Simulation summary

[HSE06 on r2SCAN geometries] amorphous phase of In-Ga-Zn-O with 1:4:1 cation stoichiometry, O atom (neighbours Ga at 1.88 Å (which has 4 O), Ga at 1.92 Å (4 O), Ga at 1.95 Å (5 O); 2.45 Å from the defect) at an O vacancy holding one H (charge -1; as H on metal; the missing O was bonded to 2 Ga and 1 Zn; nearest metals Ga at 1.3 Å, Ga at 1.7 Å, Zn at 2.1 Å, Ga at 3.0 Å and Ga at 3.5 Å) (remark: such values missed their lab check; a learned potential made the glass; metals trap two of the electrons, and in HSE06 such forms are almost never as stable as charge +1): ¹⁷O quadrupolar coupling constant C_Q = 6.11 MHz, η (EFG) = 0.36
[LAK on r2SCAN geometries] amorphous In-Ga-Zn oxide (In:Ga:Zn = 1:3:2), O atom (bonded to 2 Ga and 2 Zn; to 1 In, 2 Ga and 1 Zn without the defect; 2.90 Å from the defect) at interstitial H (charge -1; as a hydroxyl; nearest metals Ga at 2.3 Å, Zn at 2.5 Å, Zn at 3.0 Å, In at 3.2 Å and Zn at 3.4 Å) (remark: such values missed their lab check; a learned potential made the glass; metals trap two of the electrons, and in HSE06 such forms are almost never as stable as charge +1): ¹⁷O quadrupolar coupling constant C_Q = -3.18 MHz
[HSE06 on r2SCAN geometries] In-Zn-O in the amorphous phase (In:Zn at. ratio 2:1), O atom (bonded to 3 In and 1 Zn at 2.05 to 2.57 Å), quenched structure 4, no defects (remark: such values missed their lab check; a learned potential made the glass): ¹⁷O quadrupolar coupling constant C_Q = -3.57 MHz
[r²SCAN] In-Zn-O in the amorphous phase (In:Zn at. ratio 5:1), O atom (bonded to 4 In; 3.31 Å from the defect) at interstitial H (charge -1; as H on metal; nearest metals Zn at 1.8 Å, In at 2.0 Å, In at 3.3 Å, In at 3.3 Å and In at 3.4 Å) (remark: such values missed their lab check; a learned potential made the glass; usually not the lowest form at this charge): ¹⁷O quadrupolar coupling constant C_Q = -1.97 MHz, η (EFG) = 0.56
[r²SCAN] amorphous phase of In-Ga-Zn-O with 3:2:1 cation stoichiometry, O atom (bonded to 2 In and 1 Ga at 1.83 to 2.22 Å), quenched structure 3, no defects (remark: such values missed their lab check; a learned potential made the glass): ¹⁷O quadrupolar coupling constant C_Q = 4.09 MHz, η (EFG) = 0.49
[r²SCAN] amorphous phase of In-Ga-Zn-O with 1:2:1 cation stoichiometry, O atom (bonded to 3 In at 2.04 to 2.07 Å), quenched structure 8, no defects (remark: such values missed their lab check; a learned potential made the glass): ¹⁷O quadrupolar coupling constant C_Q = 3.78 MHz, η (EFG) = 0.14
[r²SCAN] amorphous phase of In-Ga-Zn-O with 2:3:1 cation stoichiometry, O atom (bonded to 1 In and 2 Ga; 3.83 Å from the defect) (the higher in coupling of 2 such) at interstitial H (charge +1; as a hydroxyl; nearest metals Ga at 2.5 Å, In at 2.6 Å, In at 2.6 Å, In at 2.8 Å and Zn at 3.2 Å) (remark: such values missed their lab check; a learned potential made the glass; includes a lasting rearrangement of the glass): ¹⁷O quadrupolar coupling constant C_Q = 5.44 MHz, η (EFG) = 0.38
[HSE06 on r2SCAN geometries] Ga-Zn-O in the amorphous phase (Ga:Zn at. ratio 2:1), O atom (bonded to 2 Ga and 1 Zn; 3.57 Å from the defect) at interstitial H (charge -1; as a hydroxyl; nearest metals Ga at 2.5 Å, Ga at 2.5 Å, Ga at 2.6 Å, Ga at 3.0 Å and Ga at 3.1 Å) (remark: such values missed their lab check; a learned potential made the glass; metals trap two of the electrons; includes a lasting rearrangement of the glass): ¹⁷O quadrupolar coupling constant C_Q = 5.57 MHz
[LAK on r2SCAN geometries] amorphous-phase Ga2O3, O atom (bonded to 3 Ga; 2.86 Å from the defect) at interstitial H (charge -1; as H on metal; nearest metals Ga at 1.5 Å, Ga at 2.5 Å, Ga at 2.8 Å, Ga at 3.0 Å and Ga at 3.2 Å) (remark: such values missed their lab check; a learned potential made the glass; usually not the lowest form at this charge; includes a lasting rearrangement of the glass): ¹⁷O quadrupolar coupling constant C_Q = 6.30 MHz
[r²SCAN] amorphous Ga-Zn oxide (Ga:Zn = 1:5), O atom (bonded to 4 Zn; 3.20 Å from the defect) at an O vacancy holding one H (charge +1; as H on metal; the missing O was bonded to 4 Zn; nearest metals Zn at 1.6 Å, Zn at 2.0 Å, Zn at 2.1 Å, Zn at 2.9 Å and Zn at 3.5 Å) (remark: such values missed their lab check; a learned potential made the glass): ¹⁷O quadrupolar coupling constant C_Q = 1.31 MHz, η (EFG) = 0.54
[LAK on r2SCAN geometries] Ga-Zn-O in the amorphous phase (Ga:Zn at. ratio 5:1), O atom (bonded to 2 Ga and 1 Zn; 3.23 Å from the defect) at an O vacancy (charge +2; the missing O was bonded to 3 Ga; nearest metals Ga at 1.9 Å, Ga at 2.8 Å, Ga at 2.9 Å, Ga at 3.1 Å and Ga at 3.6 Å) (remark: such values missed their lab check; a learned potential made the glass; includes a lasting rearrangement of the glass): ¹⁷O quadrupolar coupling constant C_Q = 5.89 MHz
[LAK on r2SCAN geometries] amorphous phase of In-Ga-Zn-O with 1:1:4 cation stoichiometry, O atom (bonded to 1 In and 3 Zn; 3.29 Å from the defect) at an O vacancy (charge 0; the missing O was bonded to 1 In and 2 Zn; nearest metals Zn at 1.6 Å, Zn at 1.7 Å, In at 1.8 Å, Zn at 2.8 Å and In at 3.0 Å) (remark: such values missed their lab check; a learned potential made the glass): ¹⁷O quadrupolar coupling constant C_Q = -1.27 MHz
[LAK on r2SCAN geometries] In-Zn-O in the amorphous phase (In:Zn at. ratio 1:1), O atom (bonded to 3 In and 1 Zn; 3.48 Å from the defect) at interstitial H (charge -1; as a hydroxyl; nearest metals In at 2.5 Å, In at 2.5 Å, In at 2.7 Å, Zn at 2.8 Å and In at 2.9 Å) (remark: such values missed their lab check; a learned potential made the glass; it may ionize in a larger cell; metals trap two of the electrons, and in HSE06 such forms are almost never as stable as charge +1): ¹⁷O quadrupolar coupling constant C_Q = -1.86 MHz
[HSE06 on r2SCAN geometries] In-Ga-O in the amorphous phase (In:Ga at. ratio 1:1), O atom (bonded to 3 In and 1 Ga; 3.41 Å from the defect) at an O vacancy holding two H (charge +2; as one H on metal and a hydroxyl; the missing O was bonded to 2 In and 2 Ga; nearest metals Ga at 2.0 Å, In at 2.3 Å, Ga at 2.3 Å, In at 3.0 Å and In at 3.3 Å) (remark: such values missed their lab check; a learned potential made the glass): ¹⁷O quadrupolar coupling constant C_Q = 2.25 MHz
[r²SCAN] In-Ga-O in the amorphous phase (In:Ga at. ratio 3:1), O atom (bonded to 3 In and 1 Ga at 1.98 to 2.22 Å), quenched structure 8, no defects (remark: such values missed their lab check; a learned potential made the glass): ¹⁷O quadrupolar coupling constant C_Q = 2.85 MHz, η (EFG) = 0.47
[r²SCAN] Ga-Zn-O in the amorphous phase (Ga:Zn at. ratio 1:1), O atom (neighbours Ga at 1.87 Å (which has 4 O), Ga at 1.93 Å (3 O), Zn at 2.10 Å (4 O); 2.94 Å from the defect) at an O vacancy (charge 0; the missing O was bonded to 2 Ga and 1 Zn; nearest metals Ga at 1.2 Å, Ga at 1.6 Å, Zn at 2.1 Å, Zn at 2.8 Å and Ga at 3.2 Å) (remark: such values missed their lab check; a learned potential made the glass): ¹⁷O quadrupolar coupling constant C_Q = 3.97 MHz, η (EFG) = 0.71
[HSE06 on r2SCAN geometries] amorphous phase of In-Ga-Zn-O with 3:1:1 cation stoichiometry, O atom (bonded to 3 In and 1 Zn at 1.97 to 2.26 Å), quenched structure 5, no defects (remark: such values missed their lab check; a learned potential made the glass; the sign means little, as η is near 1): ¹⁷O quadrupolar coupling constant C_Q = -1.49 MHz
[LAK on r2SCAN geometries] amorphous phase of In-Ga-Zn-O with 5:1:6 cation stoichiometry, O atom (bonded to 1 In and 2 Zn; 3.83 Å from the defect) at an O vacancy (charge 0; the missing O was bonded to 1 In and 3 Zn; nearest metals In at 1.8 Å, Zn at 1.9 Å, Zn at 2.1 Å, Zn at 2.7 Å and Zn at 3.7 Å) (remark: such values missed their lab check; a learned potential made the glass): ¹⁷O quadrupolar coupling constant C_Q = 3.76 MHz
[LAK on r2SCAN geometries] amorphous InGaZnO4 of low density (5.24 g/cm³), O atom (bonded to 2 In and 2 Zn; 2.96 Å from the defect) at an O vacancy holding two H (charge 0; as two H on metals; the missing O was bonded to 1 In, 1 Ga and 1 Zn; nearest metals Ga at 1.7 Å, Zn at 2.0 Å, In at 2.6 Å, Zn at 3.0 Å and In at 3.6 Å) (remark: such values missed their lab check; a learned potential made the glass; includes a lasting rearrangement of the glass): ¹⁷O quadrupolar coupling constant C_Q = 3.21 MHz
[r²SCAN] amorphous phase of In-Ga-Zn-O with 1:1:2 cation stoichiometry, O atom (bonded to 1 In, 1 Ga and 1 Zn at 1.85 to 2.08 Å), quenched structure 7, no defects (remark: such values missed their lab check; a learned potential made the glass): ¹⁷O quadrupolar coupling constant C_Q = 3.98 MHz, η (EFG) = 0.52
[HSE06 on r2SCAN geometries] amorphous In2O3, O atom (bonded to 3 In; 2.85 Å from the defect) at interstitial H (charge -1; as a hydroxyl; nearest metals In at 2.7 Å, In at 2.8 Å, In at 2.9 Å, In at 3.2 Å and In at 3.7 Å) (remark: such values missed their lab check; a learned potential made the glass; metals trap two of the electrons, and in HSE06 such forms are almost never as stable as charge +1): ¹⁷O quadrupolar coupling constant C_Q = 4.94 MHz
[r²SCAN] amorphous In-Zn oxide (In:Zn = 1:5), O atom (bonded to 1 In and 3 Zn at 1.94 to 2.17 Å), defect-free, quenched sample 4 (remark: such values missed their lab check; a learned potential made the glass; the sign means little, as η is near 1): ¹⁷O quadrupolar coupling constant C_Q = 2.61 MHz, η (EFG) = 0.92
[r²SCAN] In-Zn-O in the amorphous phase (In:Zn at. ratio 1:2), O atom (bonded to 4 Zn; 3.29 Å from the defect) at an O vacancy (charge 0; the missing O was bonded to 1 In and 3 Zn; nearest metals Zn at 1.7 Å, Zn at 1.8 Å, In at 2.2 Å, Zn at 2.7 Å and In at 3.0 Å) (remark: such values missed their lab check; a learned potential made the glass; it may ionize in a larger cell; includes a lasting rearrangement of the glass): ¹⁷O quadrupolar coupling constant C_Q = 1.84 MHz, η (EFG) = 0.43
[HSE06 on r2SCAN geometries] amorphous phase of In-Ga-Zn-O with 2:1:2 cation stoichiometry, O atom (bonded to 1 In, 1 Ga and 2 Zn at 1.87 to 2.26 Å), quenched structure 7, no defects (remark: such values missed their lab check; a learned potential made the glass): ¹⁷O quadrupolar coupling constant C_Q = 1.79 MHz